{"compound": "tin", "space_group": "I41/amd", "system": "white-tin-type structure, in shear on (110) along [001], other stresses relaxed", "method": "r²SCAN", "remark": "not checked against measurements; approximate; only a few wavevectors were tested", "true stress at the onset of the first instability (elastic) [GPa]": 1.99, "engineering shear strain at which the crystal first becomes unstable [%]": 8.6}
{"compound": "ruthenium monosilicide", "space_group": "Pm-3m", "system": "in shear on (110) along [001], other stresses relaxed", "method": "r²SCAN", "remark": "not checked against measurements; approximate; only a few wavevectors were tested", "Cauchy stress at the first lattice instability (soft-phonon type) [GPa]": 10.9, "engineering shear strain at which the crystal first becomes unstable [%]": 11.8}